{"formula": "Pb2CdS2Se", "sg": "P-3m1", "case": "(10-10) surface, 7.1 Å film", "xc": "DFT-PBEsol", "electron affinity [eV]": 4.02}
{"formula": "monoclinic HfO2 (001)", "case": "13.1-Å-thick slab", "xc": "PW91", "electron affinity [eV]": 3.17, "experiment": "HfO2 (phase not stated): electron affinity = 2.7 eV"}